First-principles data

formula; system; theory; remark; BE(C 1s) relative to E_vac of the surface prior to adsorption (single-line experimental calibration) [eV]
bare m-HfO₂(001) surface; "C atom (bonded to 3 H and C; one of 2 alike) of intact adsorbed AlMe2(OiPr), surface coverage 0.95 nm⁻²"; PBEsol ΔSCF on r²SCAN+rVV10 geometries; "its lab check passed, but had no case like this; the surface is metastable, as it has a lower form; at best metastable, as a reacted form is lower; a bond of the surface opens"; 290.11
(101)-oriented α-cristobalite SiO₂ with surface concentrations of 2.4 × 10¹⁴ OSi(CH3)3/cm² and 2.4 × 10¹⁴ OH/cm²; "C atom (in a molecule with no bond to the surface; bonded to 3 H and N; one of 8 alike) of intact adsorbed Zr(NMe2)4, surface coverage 0.61 nm⁻²"; HSE06 ΔSCF on r²SCAN+rVV10 geometries; "its lab check passed, but had no case like this; one of several forms of this termination"; 290.12